{"compound": "free-standing Hf0.5Zr0.5O2 slab (parent phase: antipolar orthorhombic Pbca, orientation: (100), cation layers: 2)", "system": "indexed with a = 10.0 Å, b = 5.2 Å, c = 5.1 Å, alternating Hf/Zr layers, no adsorbates", "method": "r²SCAN+rVV10", "remark": "not checked against measurements", "vertical distance from cation layer 1 to cation layer 2, counted from the surface and averaged over the upper and lower faces [Å]": 2.150}
{"compound": "a free-standing (100) film of 6 cation layers cut from antipolar orthorhombic (Pbca) HfO2", "system": "indexed on a 10.0 × 5.2 × 5.0 Å cell, with 1 NH3 taken up on each face per 26 Å² cell", "method": "r²SCAN+rVV10", "remark": "not checked against measurements", "vertical distance from cation layer 1 to cation layer 2, counted from the surface and averaged over the upper and lower faces [Å]": 2.258, "vertical distance from cation layer 2 to cation layer 3, counted from the surface and averaged over the upper and lower faces [Å]": 2.691, "vertical distance from cation layer 3 to cation layer 4, counted from the surface and averaged over the upper and lower faces [Å]": 2.297}
{"compound": "a free-standing (11-20) film of 6 cation layers cut from α (corundum, R-3c) Al2O3", "system": "indexed on a 4.8 × 4.8 × 13.0 Å cell, with 2 × (O replaced by NH) on each face per 36 Å² cell", "method": "r²SCAN+rVV10", "remark": "not checked against measurements", "vertical distance from cation layer 1 to cation layer 2, counted from the surface and averaged over the upper and lower faces [Å]": 2.314, "vertical distance from cation layer 2 to cation layer 3, counted from the surface and averaged over the upper and lower faces [Å]": 2.386, "vertical distance from cation layer 3 to cation layer 4, counted from the surface and averaged over the upper and lower faces [Å]": 2.374}
{"compound": "unsupported (111) nanosheet comprising 4 cationic layers of orthorhombic Pbcn-ZrO2", "system": "bare slab, Miller indices for a 5.0 × 5.6 × 5.2 Å cell", "method": "r²SCAN+rVV10", "remark": "not checked against measurements; the Pbcn crystal isn't quite a minimum; it may have no barrier to the lower form; only metastable", "vertical distance from cation layer 1 to cation layer 2, counted from the surface and averaged over the upper and lower faces [Å]": 3.048, "vertical distance from cation layer 2 to cation layer 3, counted from the surface and averaged over the upper and lower faces [Å]": 3.060}
{"compound": "a free-standing (100) film of 6 cation layers cut from anatase (I41/amd) TiO2", "system": "bare", "method": "r²SCAN+rVV10", "remark": "not checked against measurements", "vertical distance from cation layer 1 to cation layer 2, counted from the surface and averaged over the upper and lower faces [Å]": 1.585, "vertical distance from cation layer 2 to cation layer 3, counted from the surface and averaged over the upper and lower faces [Å]": 2.159, "vertical distance from cation layer 3 to cation layer 4, counted from the surface and averaged over the upper and lower faces [Å]": 1.654}
{"compound": "isolated slab of 6 cation layers cut parallel to the (001) plane of β-Ga2O3 (space group C2/m)", "system": "Miller indices referred to a 12.2 × 3.0 × 5.8 Å cell, 2×1 surface cell, 4 H2O adsorbed per 37 Å² cell on each surface", "method": "r²SCAN+rVV10", "remark": "not checked against measurements", "vertical distance from cation layer 1 to cation layer 2, counted from the surface and averaged over the upper and lower faces [Å]": 2.719, "vertical distance from cation layer 2 to cation layer 3, counted from the surface and averaged over the upper and lower faces [Å]": 2.931, "vertical distance from cation layer 3 to cation layer 4, counted from the surface and averaged over the upper and lower faces [Å]": 2.711}
{"compound": "substrate-free film of 8 cation planes cut parallel to (100) from a halite-type MgO crystal (Fm-3m)", "system": "ε_xx = ε_yy = +2%, clean slab", "method": "r²SCAN+rVV10", "remark": "not checked against measurements", "vertical distance from cation layer 1 to cation layer 2, counted from the surface and averaged over the upper and lower faces [Å]": 2.047, "vertical distance from cation layer 2 to cation layer 3, counted from the surface and averaged over the upper and lower faces [Å]": 2.077, "vertical distance from cation layer 3 to cation layer 4, counted from the surface and averaged over the upper and lower faces [Å]": 2.070, "vertical distance from cation layer 4 to cation layer 5, counted from the surface and averaged over the upper and lower faces [Å]": 2.072}